Simulation summary

DFT (r2SCAN) run on Au2Cu3Pd3 (space group Pmmm) finished: mean Bader charge (Pd) = -0.11 e, mean Bader charge (Cu) = 0.34 e, mean Bader charge (Au) = -0.34 e
DFT (r2SCAN) run on Ir2Al2Si (space group P-3m1) finished: mean Bader charge (Ir) = -2.68 e, mean Bader charge (Al) = 2.14 e, mean Bader charge (Si) = 1.08 e
DFT (r2SCAN) run on GaFe2Mg3 (space group Fd-3m) finished: mean Bader charge (Mg) = 1.33 e, mean Bader charge (Fe) = -1.53 e, mean Bader charge (Ga) = -0.93 e
DFT (r2SCAN) run on Nb4TaSe2S2 (space group C2/m) finished: mean Bader charge (Ta) = 0.50 e, mean Bader charge (Nb) = 1.01 e, mean Bader charge (Se) = -1.02 e, mean Bader charge (S) = -1.25 e
DFT (r2SCAN) run on PuTh3Ba4N8 (space group R-3m) finished: mean Bader charge (Ba) = 1.33 e, mean Bader charge (Th) = 2.35 e, mean Bader charge (Pu) = 2.04 e, mean Bader charge (N) = -1.80 e
DFT (r2SCAN) run on Mo6Mg4Ag3O24 (space group P-1) finished: mean Bader charge (Ag) = 0.88 e, mean Bader charge (Mg) = 1.78 e, mean Bader charge (Mo) = 2.74 e, mean Bader charge (O) = -1.09 e
DFT (r2SCAN) run on PdSrBa3 (space group Pm-3m) finished: mean Bader charge (Ba) = 0.85 e, mean Bader charge (Sr) = -0.83 e, mean Bader charge (Pd) = -1.72 e
r2SCAN+rVV10 run on HgCdTeSe (space group R3m) finished: mean Bader charge (Hg) = 0.22 e, mean Bader charge (Cd) = 0.77 e, mean Bader charge (Te) = -0.27 e, mean Bader charge (Se) = -0.72 e
DFT (r2SCAN) run on WRh5Pt6 (space group Immm) finished: mean Bader charge (W) = 1.40 e, mean Bader charge (Rh) = 0.09 e, mean Bader charge (Pt) = -0.31 e
DFT (r2SCAN) run on Ti4Ru3Pt (space group Pmmm) finished: mean Bader charge (Ti) = 1.46 e, mean Bader charge (Ru) = -1.38 e, mean Bader charge (Pt) = -1.72 e
DFT (r2SCAN) run on AlNiTi2 (space group P4/mmm) finished: mean Bader charge (Ti) = 1.04 e, mean Bader charge (Ni) = -1.30 e, mean Bader charge (Al) = -0.79 e
DFT (r2SCAN) run on NdNi2Sn2 (space group I4/mmm) finished: mean Bader charge (Nd) = 1.56 e, mean Bader charge (Ni) = -0.49 e, mean Bader charge (Sn) = -0.29 e
DFT (r2SCAN) run on Sn2CuMgBa (space group I-4m2) finished: mean Bader charge (Ba) = 1.25 e, mean Bader charge (Mg) = 1.48 e, mean Bader charge (Cu) = -0.30 e, mean Bader charge (Sn) = -1.21 e
r2SCAN+rVV10 run on ZnRhBa2N (space group P4/mmm) finished: mean Bader charge (Ba) = 1.17 e, mean Bader charge (Rh) = -0.32 e, mean Bader charge (Zn) = -0.76 e, mean Bader charge (N) = -1.27 e
DFT (r2SCAN) run on Sn3Ca3Sr4N2 (space group Cmmm) finished: mean Bader charge (Sr) = 1.32 e, mean Bader charge (Ca) = 1.36 e, mean Bader charge (Sn) = -1.75 e, mean Bader charge (N) = -2.05 e
DFT (r2SCAN) run on Cr2Na2O7 (space group P-1) finished: mean Bader charge (Na) = 0.91 e, mean Bader charge (Cr) = 2.19 e, mean Bader charge (O) = -0.89 e